Simulation summary

| Compound | Space group | Functional | Enthalpy of mixing ΔH<sub>mix</sub> from the C2 end members HfSnS<sub>2</sub>Se<sub>2</sub> and HfSnTe<sub>2</sub>Se<sub>2</sub> [meV atom⁻¹] |
|---|---|---|---|
| HfSnTeSSe<sub>2</sub> | P1 | r2SCAN meta-GGA | 3.304 |